Simulation summary

| Formula | Symmetry | Case | lab value | Theory | Result |
|---|---|---|---|---|---|
| Ti8Si5Ge3 | P2/m | - | - | PBEsol | distance from silicon to the closest atom in its first coordination shell 2.572 Å; longest Si bond length in the first coordination shell 3.013 Å |
| HfO$_2$ | C2/m, no. 12 | ε$_{biax}$ = -0.8% in the (100) plane | unstrained HfO2 (phase not stated): band gap 5.8 eV (approximate) | r2SCAN | calculated electronic band gap 5.57 eV |
| Ag$_2$B$_3$ | P6$_3$/mmc, no. 194 | keeping the Ru$_2$B$_3$ lattice | - | PBE | average nearest-neighbor distance 1.951 Å; mean distance between the silver site and the 7 closest atoms 2.235 Å |
| NbSiC$_2$ | R3m, no. 160 | - | - | PBE | formation enthalpy 0.09 eV/atom |
| ordered Sn$_{0.75}$Si$_{0.25}$C | P-43m, no. 215 | ε$_{biax}$ = +1.6% in the (001) plane | - | LDA | mass per unit volume 6.295 g/cm3; average nearest-neighbor distance 2.015 Å; distance from tin to the closest atom in its first coordination shell 2.163 Å; longest Sn bond length in the first coordination shell 2.167 Å; strain along the (001) plane normal -1.477 % |
| MgCdHgSe$_3$ | P3m1, no. 156 | - | - | r2SCAN | orientationally averaged effective hole mass (harmonic average) 0.196 m_0 |
| TiNbAlC | P-6m2, no. 187 | [0001] axis strained uniaxially by +1% | - | PBEsol | wavenumber of the lowest-lying optical phonon at the Brillouin zone centre (negative if imaginary) 87.58 cm⁻¹ |
| TiMoN$_2$O$_2$ | C2/m, no. 12 | ε$_{biax}$ = +1% in the (010) plane | - | PBE | calculated minimum direct energy gap 1.518 eV |
| HgFeGe$_2$O$_6$ | C222, no. 21 | - | - | r2SCAN | magnetic moment per atom 0.00 Bohr magnetons per atom |
| ordered NiSi$_{0.25}$Ge$_{0.75}$ | Pm, no. 6 | - | - | PBEsol | length of lattice vector a 5.282 Å; cell parameter along the b axis 3.409 Å; cell length c 5.694 Å; mass per unit volume 7.787 g/cm3; average nearest-neighbor distance 2.310 Å; conventional unit-cell parameter β 90.03 degrees |
| ordered HgS$_{0.5}$Se$_{0.5}$ | P3m1, no. 156 | ε$_{biax}$ = -2.4% in the (0001) plane | - | PET-OMat-S (machine-learned potential) | atomic volume 28.1 Å³/atom |
| TiSn2S5Se | P3m1 | on the lattice of HfSn2S5Se | - | r2SCAN+D3(BJ) | calculated electronic band gap 0.55 eV |